First-principles data

[optB88-vdW//rev-vdW-DF2] SiHCl3 adsorbed on Ni/Si-terminated NiSi(111) precovered with 1.9 (Cp) per nm², 1.54 nm² cell (remark: the same calculation in rev-vdW-DF2 missed its lab check on clean surfaces): ΔE_ads (negative for stable adsorption) = -0.67 eV
[ωB97M-V//r2SCAN+rVV10] EtSH adsorbed on bare amorphous Al2O3, coverage 0.90 per nm², intact (remark: not checked against measurements; one small patch, and a learned potential made the glass; at best metastable, as a reacted form is lower in r2SCAN+rVV10): binding energy to the surface (negative if bound) = -1.17 eV
[ωB97M-V//r2SCAN+rVV10] CO adsorbed on GaAs(110), with one OH on each top Ga and one H on each top As, coverage 0.74 per nm², intact (remark: not checked against measurements; the surface is metastable, as it has a lower form; at best metastable, as a reacted form is lower in r2SCAN+rVV10): binding energy to the surface (negative if bound) = -0.18 eV
[RPBE//rev-vdW-DF2] Al(CH3CH(CH2)CH3)2(Me-amd) adsorbed on Al-terminated Ni2Al3(10-11), Me-amd: N,N'-dimethylacetamidinate (remark: the same calculation in rev-vdW-DF2 missed its lab check): ΔE_ads (negative for stable adsorption) = -0.30 eV, ΔE_form (ref. Al(s), CH4(g), NH3(g), H2(g)) = 10.53 eV
[r2SCAN+rVV10] BF3 adsorption on clean P4_2/mnm SnO2(110), coverage 0.78 per nm², intact (remark: not checked against measurements; depends on the slab's thickness; at best metastable, as a reacted form is lower in r2SCAN+rVV10): binding energy to the surface (negative if bound) = -1.07 eV
[RPBE-D3//r2SCAN+rVV10] PCl3 adsorbed on bare monoclinic HfO2(-111), coverage 0.76 per nm², intact (remark: not checked against measurements; at best metastable, as a reacted form is lower in r2SCAN+rVV10): binding energy to the surface (negative if bound) = -0.64 eV
[optB88-vdW//rev-vdW-DF2] SiH2I2 adsorbed on a silicon-terminated CoSi2(111) slab precovered with 6.3 iodine atoms per nm², 1.12 nm² cell (remark: the same calculation in rev-vdW-DF2 missed its lab check on clean surfaces; the layer has a lower arrangement that the search missed): ΔE_ads (negative for stable adsorption) = -0.61 eV, coverage-induced change in adsorption energy from the clean surface (positive if weaker) = 0.02 eV
[RPBE//rev-vdW-DF2] Mo(CO)6/N(CH3)2-covered tetragonal MoSi2(112) (Si-terminated, 3.6 N(CH3)2/nm²), 1.65 nm² cell (remark: the same calculation in rev-vdW-DF2 missed its lab check on clean surfaces): ΔE_ads (negative for stable adsorption) = 0.29 eV